formula & symmetry & case & experimental value & theory & remark & result \\
\hline
ordered CdS$_{0.2}$Te$_{0.8}$ & R3m, no. 160 & - & - & mTASK & - & calculated E$_{g}$ (direct) 1.694 eV \\
Sr$_{2}$SH$_{2}$ & I4/mmm, no. 139 & in the Ba$_{2}$SH$_{2}$ lattice & - & PBEsol & - & lowest ω$_{opt}$(Γ) (< 0 if imaginary) 28.28 cm-1 \\
Ca5As7P & Cm & - & - & rev-vdW-DF2 & doubtful: it includes the strain energy of another functional's geometry & formation enthalpy -0.86 eV/atom \\
Li$_{2}$MgCdBiSb & Pmm2, no. 25 & - & - & PET-MAD-S 1.6 (machine-learned potential) & without LO-TO splitting & highest-frequency Γ mode without LO–TO splitting 312 cm-1 \\
GdVO$_{4}$ & P4/nbm, no. 125 & -2% uniaxial deformation along [110] & - & HISS & - & calculated energy gap 4.52 eV \\
Ni3Sn-type Ni$_{3}$In & - & - & - & HISS & doubtful & average volume per atom 13.8 Å³ per atom \\
TiAl2 & Pmmn & - & TiAl2 (I41/amd): density 3.512 g/cm³ (X-ray density) & r2SCAN & - & lattice parameter a 3.075 Å; b 3.776 Å; cell length c 8.466 Å; theoretical density 3.441 g/cm³; mean nearest-neighbour distance 2.799 Å \\
FrK$_{2}$TaO$_{4}$ & I$\bar{4}$2m, no. 121 & - & - & HSE06 & - & lowest ω$_{opt}$(Γ) (< 0 if imaginary) 46.11 cm-1 \\
Cd2Zn3O5 & Cm & +1.2% uniaxial strain along [100] & Cd0.4Zn0.6O (alloy, wurtzite, P63mc): optical gap 2.95 eV (direct, electrodeposited polycrystalline film, optical transmission) & PBEsol & doubtful: the gap is so narrow that the bands may be crossed or inverted & calculated energy gap 0.05 eV \\
ZrSn$_{3}$S$_{5}$Se$_{3}$ & R3m, no. 160 & - & - & MACE-MPA-0 (machine-learned potential) & - & modulus of rigidity (Hill average) 19.95 GPa; Young's modulus E in the Hill approximation 49.45 GPa; c$_{11}$ 63.23 GPa; c$_{12}$ 19.84 GPa; c$_{13}$ 13.32 GPa; c$_{33}$ 65.27 GPa \\
hexagonal InGaO$_{3}$ & P6$_{3}$/mmc, no. 194 & shear strain of +2.25% between the [0001] and [11$\bar{2}$0] directions & unstrained InGaO3 (β-Ga2O3 type, C2/m): band gap 3.3 eV (approximate) & HSE12 & - & calculated E$_{g}$ (direct) 4.026 eV \\
Sc$_{3}$Ru$_{2}$Ir & P4/mmm, no. 123 & - & - & r2SCAN+rVV10 & - & formation enthalpy -0.78 eV/atom \\
HfZr2B2 & C2/m & - & - & r2SCAN+SOC & - & average volume per atom 16.9 Å³ per atom \\
Al3GaTe6 & P1 & - & - & SevenNet-0 (machine-learned potential) & - & modulus of rigidity (Hill average) 11.06 GPa; Young's modulus E in the Hill approximation 28.27 GPa; ω$_{max}$(Γ) of the simulation cell 313.4 cm-1; Al$_{2}$Te$_{3}$–Ga$_{2}$Te$_{3}$ mixing energy (Imm2 endmembers as reference) -3.501 meV per atom; Poisson's ratio (Hill) 0.278; polycrystalline P-wave velocity 2.790 km/s \\
Li$_{3}$Ga & Fm$\bar{3}$m, no. 225 & biaxial ε$_{∥}$ = -1.2%, (110) plane & - & PET-OMat-S (machine-learned potential) & - & energy relative to the unstrained structure 0.954 meV per atom; avg. in-plane stress (+ = tension) -0.810 GPa \\
CsK$_{3}$H$_{3}$Br & Pmmm, no. 47 & - & - & PET-MAD-S 1.6 (machine-learned potential) & - & K$_{0}$ 13 GPa \\
In$_{4}$NAs$_{2}$Bi & R3m, no. 160 & in the In$_{4}$NAs$_{2}$Sb lattice & - & PBEsol & without LO-TO splitting & highest-frequency Γ mode without LO–TO splitting 511 cm-1 \\
AuInSn & F$\bar{4}$3m, no. 216 & - & - & r2SCAN & - & formation enthalpy -0.19 eV/atom \\
KLaCs$_{2}$I$_{6}$ & R3, no. 146 & in the KLaTl$_{2}$I$_{6}$ lattice & - & r2SCANh & - & calculated energy gap 4.72 eV \\
Mg5S3SeTe & R3m & - & - & MACE-MPA-0 (machine-learned potential) & - & lowest ω$_{opt}$(Γ) (< 0 if imaginary) 31.23 cm-1 \\
ordered Mg$_{0.6}$Zn$_{0.4}$S$_{0.6}$Se$_{0.4}$ & R3m, no. 160 & -1.5% uniaxial deformation along [1$\bar{1}$00] & - & r2SCAN & without LO-TO splitting & highest-frequency Γ mode without LO–TO splitting 392 cm-1 \\
YOsH$_{6}$ & R$\bar{3}$m, no. 166 & - & - & r2SCAN+SOC & - & magnetization M 0.11 μ_B/atom \\
ZrTi$_{2}$N$_{3}$ & P4/nmm, no. 129 & - & - & rev-vdW-DF2 & doubtful: it includes the strain energy of another functional's geometry & formation enthalpy -1.89 eV/atom \\
InGaTe$_{3}$ & Cmc2$_{1}$, no. 36 & +3% uniaxial deformation along [100] & - & rVV10 & - & energy relative to the unstrained structure 3.687 meV per atom; longitudinal stress in uniaxial tension (+) or compression (−) 1.166 GPa \\